[r²SCAN] Zr6AlGe (311) in Fm-3m: specific surface energy = 1.81 J/m^2